Formula, Symmetry, Case, Functional, Remark, Result
"fluorinated α-Al2O3(1-102), with 8.2 terminal F and 8.2 bridging F per nm²", -, surface Al atom (bonded to 3 F and 3 O; 1.6 Å below the surface's top heavy atom; one of 10 alike), r2SCAN+rVV10, "the surface is metastable, as it has a lower form", shortest Al–F bond length 1.62 angstrom; maximum bond distance r_max(Al–F) 2.04 angstrom; shortest Al–O bond length 1.86 angstrom; maximum bond distance r_max(Al–O) 2.16 angstrom
Mo, Im-3m, "cleavage through a sheet of interstitial H in the (100) plane, 10.07 H per nm² or 1 per primitive cell of the plane, neutral cell, cut between atomic planes 1.58 Å apart", PBEsol on rescaled r2SCAN geometries, not checked against measurements; may be of another magnetic state, "change in work of separation per H solute atom vs. the undoped crystal, without surface relaxation -0.81 eV; ideal cleavage strength (rigid separation, estimated at the opening where the r2SCAN stress peaks) 35.0 GPa; relative shift of the maximum traction from the pure-crystal value, estimated at the opening of maximum traction in r2SCAN -17.0 %"
gaseous MoBr2(CO)4, -, name: dibromotetracarbonylmolybdenum, ωB97M-V without VV10//ωB97X-D3(BJ), not checked against measurements, mean static electronic polarizability volume α′ 22.5 Å3
low-density non-crystalline InGaZnO4 (mass density 4.75 g/cm³), -, "Ga atom (neighbours O at 1.82, 1.85, 1.88 and 1.96 Å; nearest metal In at 2.94 Å; 2.52 Å from the defect) at interstitial H (charge +1; as a hydroxyl; nearest metals Zn at 2.4 Å, Ga at 2.5 Å, Ga at 2.6 Å, In at 2.8 Å and In at 3.0 Å)", LAK on r2SCAN geometries, such values missed their lab check; a learned potential made the glass; includes a lasting rearrangement of the glass, ⁷¹Ga C_Q 21.9 MHz; η (EFG) 0.57
bare bixbyite In2O3(111) surface, -, "reaction In* + WCl6(g) → [1 W in In's place, with 3 Cl adsorbed]* + InCl3(g) at a top In atom (originally bonded to 5 O), periodic surface cell, 1.78 nm² in area", rev-vdW-DF2//r2SCAN+rVV10, not checked against measurements, reaction energy for the conversion step -5.07 eV
W substituting for Si at the coincidence interface of tetragonal WSi2(110) with Si-terminated 3C-SiC(111), -, "antisite on an Si site, 0.7 Å from the interface, 0.71 nm²/antisite, 4:9 matched surface cells, rotated 0.2°, SiC strained by -1.7%/-2.5%", r2SCAN, "not checked against measurements; an idealized interface, with no sites tried inside the SiC", E_seg relative to a substitutional site in bulk WSi2 (negative if bound) -3.47 eV
gaseous Ti(C5Me5)(OMe), -, name: methoxo(pentamethylcyclopentadienyl)titanium, binary-encounter-Bethe (BEB) theory on Hartree-Fock orbitals with an ωB97M-V threshold, not checked against measurements; Hartree-Fock's electronic state may differ from DFT's, total electron impact ionisation cross-section at 8 eV 0.368 Å²; total electron impact ionisation cross-section at 10 eV 1.41 Å²; total electron impact ionisation cross-section at 12 eV 2.63 Å²; total electron impact ionisation cross-section at 15 eV 5.09 Å²; total electron impact ionisation cross-section at 20 eV 11.7 Å²; total electron impact ionisation cross-section at 30 eV 21.6 Å²
wurtzite AlN with Sr on 12.5% of the cation sites and Si on 12.5% of the cation sites, -, "stress-free, one quasi-random Al36Sr6Si6N48 cell", LDA, not checked against measurements, unit-cell dimension a 3.168 angstrom; unit-cell parameter c 5.072 angstrom
a 4-atom Sn cluster on monolayer WSe2, -, "lowest form found, unreacted with the surface", rev-vdW-DF2, the same calculation in r2SCAN+rVV10 missed its lab check; the program warned about an electronic state; a cluster changed between flat and heaped in this method; the flat form isn't level, "per-atom atomisation energy of the adsorbed cluster into gas-phase atoms, leaving the clean slab 2.50 eV"
amorphous SiO2 surface bearing 4.1 OH groups per nm², -, "reaction [C2H5O]* + MoO2Cl2 → Cl* + [C2H5O]MoO2Cl at a full inhibitor layer of ethanol (bound by EtOH + OH* → C2H5O* + H2O; 3.4 per nm²), 1.45 nm² of surface per supercell", HSE06-D3(BJ)//r2SCAN+rVV10, not checked against measurements; one patch of a glass that a learned potential made; the slab has a lower form, energy of the adsorbed products relative to the separated reactants -0.01 eV; reaction energy from the separated reactants to the separated products 0.42 eV
wurtzite Ga0.75Sc0.25N with 8.33% Al on the cation sublattice, -, "unstressed, disorder represented by a single Ga32Sc12Al4N48 quasirandom cell", LDA, not checked against measurements, "open-circuit LA velocity along c, vL^D 7.40 km/s"
amorphous In-Ga-Zn-O (In:Ga:Zn = 1:4:1), -, "In atom (with a share of the trapped electrons; neighbours O at 2.11, 2.22, 2.22, 2.37 and 2.39 Å; nearest metal Ga at 2.77 Å; 1.86 Å from the defect) at an O vacancy holding one H (charge -1; as H on metal; the missing O was bonded to 1 In and 2 Ga; nearest metals Ga at 1.4 Å, In at 1.9 Å, Ga at 2.1 Å, In at 3.4 Å and Ga at 3.5 Å)", HSE06 ΔSCF on r2SCAN geometries, "not checked against measurements; a learned potential made the glass; metals trap two of the electrons, and in HSE06 such forms are almost never as stable as charge +1; without the cell's charged background, about 0.2 eV higher per unit of positive charge", ΔEB(In 3d) with respect to the pristine-film In average -0.86 eV
monoclinic (P21/c) Hf0.5Zr0.5O2, -, "clamped to the polar phase's (011) plane at +3% biaxial strain, in its own lowest orientation, one quasi-random Hf16Zr16O64 cell", r2SCAN+rVV10, not checked against measurements, "⟨ε^S⟩, static relative permittivity 20.6; static permittivity normal to the film (at fixed strain, with its long axis at about 45° to the film's normal, its twofold axis in the film's plane and the normal within its obtuse angle) 21.3; average high-frequency dielectric constant ε∞ 4.93; smallest principal value of εr^S (static) 17.6; middle principal static relative permittivity at fixed strain 21.9; maximum principal value of the clamped static dielectric tensor (constant strain) 22.2"
HfO2, Pca21, La on Hf's site, HSE06, -, "nearest-neighbour distance dNN of La (neighbour: O), charge +1 2.21 angstrom; off-center distance of the La dopant, charge state +1 0.25 angstrom; nearest-neighbour distance dNN of La (neighbour: O), charge 0 2.29 angstrom; off-center distance of the La dopant, charge state 0 0.16 angstrom; nearest-neighbour distance dNN of La (neighbour: O), charge -1 2.21 angstrom; off-center distance of the La dopant, charge state -1 0.13 angstrom"
the reaction SiHI3* → SiI3* + H* on Cu(111), -, -, r2SCAN+rVV10//rev-vdW-DF2, not checked against measurements, reaction energy at infinite separation of the adsorbed species -1.20 eV
reaction Ni(cyclo[C(CHCH3)CHCHCHCH])(EtCp)* → Ni(EtCp)* + cyclo[C(CHCH3)CHCHCHCH]* on Ni/Si-terminated NiSi(111), -, -, rev-vdW-DF2, this method puts whole depositions too far uphill, reaction energy at infinite separation of the adsorbed species -1.09 eV